{"formula": "bare W(110)", "case": "reaction Mo(PhEt)2 → C16H19Mo* + H* (by C-H scission; Mo(PhEt)2 = bis(ethylbenzene)molybdenum) at a full inhibitor layer of pyridine (bound by pyridine → C5H4N* + ½ H2; 4.7 per nm²), 1.48 nm² cell", "xc": "r2SCAN+rVV10", "remark": "the inhibitors move aside, over an unknown barrier", "Bader net atomic charge of the reacting W at the saddle point [e]": 0.28, "Bader net atomic charge of the reacting C at the saddle point [e]": -0.25, "Bader net atomic charge of the reacting H at the saddle point [e]": -0.16}